First-principles data

formula  system  functional  remark  principal HFCC A(⁷³Ge), smallest in magnitude [MHz]  ⁷³Ge hyperfine principal value A_2 (ordered by magnitude) [MHz]  germanium-73 hyperfine interaction along the principal axis of strongest coupling [MHz]
diamond-cubic Ge  nitrogen on a lattice site paired with a lattice vacancy, at the measured lattice, charge 0, spin 1/2, about Cs symmetry, nucleus: Ge with 4 Ge at 2.44 to 2.47 Å, 4.17 Å from the atom with the most spin, mean of 2 alike  DFT-HSE06  probably depends on the cell's size; sensitive to the k-mesh; rough, as it's sensitive to the k-mesh; the isotropic part lacks core polarization  -4.77  -5.06  -12.2
tetragonal GeO₂  rhodium substitutional on germanium, charge 0, spin 1/2, about D2h symmetry, nucleus: Ge with 6 O at 1.86 to 1.91 Å, 3.45 Å from the atom with the most spin, mean of 4 alike  DFT-HSE06  the isotropic part lacks core polarization  1.68  1.74  1.77